DFT results

Calculations on SnMnTl2Te4 [I-42m] with CAM-B3LYP yield a theoretical E_g of 3.55 eV.